| Formula | Case | Functional | Remark | Result |
|---|---|---|---|---|
| free-standing (100) slab of antipolar orthorhombic (Pbca) ZrO₂ with 6 cation layers | HF adsorbed on both surfaces at 1 per 27 Å² each, indexed to lattice parameters 10.1, 5.3 and 5.1 Å | one-shot HSE06 on r2SCAN+rVV10 orbitals and geometries | not checked against measurements; sensitive to the arrangement of H; the k-mesh can miss a band edge | ionization energy averaged over both surfaces 8.96 eV; electron affinity averaged over both surfaces 3.42 eV; computed energy gap (counting any surface states) 5.55 eV |
| a free-standing (112) film of 3 cation layers cut from tetragonal (P42/nmc) HfO2 | indexed on a 3.6 × 3.6 × 5.2 Å cell, bare, held to its symmetry | one-shot HSE06 on r2SCAN+rVV10 orbitals and geometries | not checked against measurements; keeps its phase only while its symmetry is held; the k-mesh can miss a band edge | ionization energy averaged over both surfaces 6.74 eV; electron affinity averaged over both surfaces 1.76 eV; computed energy gap (counting any surface states) 4.98 eV |
| a free-standing (101) film of 3 cation layers cut from non-polar orthorhombic (Pbcn) Hf0.5Zr0.5O2 | indexed on a 4.9 × 5.7 × 5.2 Å cell, Hf and Zr in alternate planes, bare | one-shot HSE06 on r2SCAN+rVV10 orbitals and geometries | not checked against measurements; the film left that phase as it relaxed, and what it became depends on the search; the k-mesh can miss a band edge | depth of the valence band maximum below the higher of the two surface vacuum levels 7.76 eV; ionization energy of the surface with the lower vacuum level 7.73 eV; electron affinity (EA) at the higher-vacuum-level face 2.23 eV; electron affinity of the surface with the lower vacuum level 2.20 eV; computed energy gap (counting any surface states) 5.53 eV |